Calculated properties

When SrCeHg₂ [P4/mmm, No. 123] is calculated with DFT (PBEsol), the density is 9.339 g/cm³, the mean distance to the nearest neighbour is 3.313 Å, the mean distance from Ce to its 8 nearest neighbours is 3.313 Å and the mean distance from Sr to its 8 nearest neighbours is 3.313 Å.
We ran DFT (PBEsol) on VRu₃ [Pm3̄m, No. 221] and found that its bulk modulus is 306 GPa.
We ran HSE06 hybrid DFT on Ir₂Si [I4/mmm, No. 139] (in the Pt₂Si lattice) and found that its density of states within about 0.2 eV of the Fermi level is 0.579 states/eV per atom and its mean Fermi velocity is 8.445 10⁵ m/s.
When Ga₄AlSb₅ [Imm2, No. 44] is calculated with DFT (PBEsol), the transverse speed of sound in a polycrystal is 2.414 km/s and the elastic Debye temperature is 260.8 K.
When MgLu₂IrO₆ [R3̄, No. 148] is calculated with r2SCAN meta-GGA, the volume is 11.7 Å³/atom.
When TiCoPtAl [I-4m2] is calculated with EAM (force field) (remark: doubtful: it relaxed to a cell whose proportions differ from the given one's by over 8%), the elastic constant C44 is 77.40 GPa, the Poisson's ratio (Hill average) is 0.363, the longitudinal speed of sound in a polycrystal is 5.149 km/s, the transverse speed of sound in a polycrystal is 2.385 km/s and the elastic Debye temperature is 326.7 K.
When Fe5Pb [P-3m1] is calculated with HSE06 hybrid DFT, the net moment is 2.39 μB/atom.
When K₃RbF₈ [Immm, No. 71] is calculated with HSE06 hybrid DFT (remark: doubtful: the cell and its end members may not have kept one structure), the energy of mixing from RbF2 and KF2 in the I4/mmm structure is 2.803 meV/atom.